Calculated properties

- Sc7As2Te2 (space group Imm2): r2SCAN resistivity times mean free path along worst axis 96.6 ×10⁻¹⁶ Ω m²
- BaRuIrGe2 (space group I-4m2): r2SCAN resistivity times mean free path along worst axis 30.6 ×10⁻¹⁶ Ω m²
- LaPtSnSi (space group P21/m): r2SCAN resistivity times mean free path along worst axis 33.2 ×10⁻¹⁶ Ω m²
- Ag9GaAl2 (space group P4/mmm): r2SCAN resistivity times mean free path along worst axis 9.90 ×10⁻¹⁶ Ω m²
- SrCoZn11 (space group C2/m): r2SCAN resistivity times mean free path along worst axis 38.3 ×10⁻¹⁶ Ω m²
- Hf3Pt12Au (space group P4/mmm): r2SCAN resistivity times mean free path along worst axis 31.6 ×10⁻¹⁶ Ω m²
- MoRh2Cu (space group Pmmn): r2SCAN resistivity times mean free path along worst axis 22.7 ×10⁻¹⁶ Ω m²
- hexagonal Ni3Sn: r2SCAN resistivity times mean free path along worst axis 19.4 ×10⁻¹⁶ Ω m²
- Ho2RhIn8 (space group P4/mmm): r2SCAN resistivity times mean free path along worst axis 27.5 ×10⁻¹⁶ Ω m²
- Sc6CN2 (space group C2/m): r2SCAN resistivity times mean free path along worst axis 72.8 ×10⁻¹⁶ Ω m²
- LaScW2C3 (space group Cm): r2SCAN resistivity times mean free path along worst axis 53.4 ×10⁻¹⁶ Ω m²
- TlBeMnTe3 (space group Cmcm): r2SCAN+rVV10 resistivity times mean free path along worst axis 65.1 ×10⁻¹⁶ Ω m², spin polarisation of current 97 %
- Sc2Pd9Sb (space group P4/mmm): r2SCAN resistivity times mean free path along worst axis 51.8 ×10⁻¹⁶ Ω m²
- Ti2Co4Ga3 (space group P-3m1): r2SCAN resistivity times mean free path along worst axis 29.4 ×10⁻¹⁶ Ω m², spin polarisation of current 88 %
- Mn3Fe5 (space group Pmm2): r2SCAN resistivity times mean free path along worst axis 48.7 ×10⁻¹⁶ Ω m²
- VMoNi4 (space group C2/m): r2SCAN resistivity times mean free path along worst axis 18.4 ×10⁻¹⁶ Ω m²
- Pt7InP2 (space group I4/mmm): r2SCAN resistivity times mean free path along worst axis 21.8 ×10⁻¹⁶ Ω m²
- Fe3Co2 (space group I4/mmm): r2SCAN resistivity times mean free path along worst axis 11.9 ×10⁻¹⁶ Ω m², spin polarisation of current 78 %
- Y2Co3Ga4 (space group Fmmm): r2SCAN resistivity times mean free path along worst axis 19.1 ×10⁻¹⁶ Ω m², spin polarisation of current 29 %
- Y2Ag (space group Cmcm): r2SCAN resistivity times mean free path along worst axis 31.5 ×10⁻¹⁶ Ω m²
- Pt2ZnSi2 (space group C2/m): r2SCAN resistivity times mean free path along worst axis 21.3 ×10⁻¹⁶ Ω m²
- Pt5Al (space group Cmmm): r2SCAN resistivity times mean free path along worst axis 13.5 ×10⁻¹⁶ Ω m²
- Ag3RhBr2F6 (space group C2/m): r2SCAN resistivity times mean free path along worst axis 95.7 ×10⁻¹⁶ Ω m², spin polarisation of current -11 %
- La3P2 (space group P-3m1): r2SCAN+rVV10 resistivity times mean free path along worst axis 70.6 ×10⁻¹⁶ Ω m², spin polarisation of current -14 %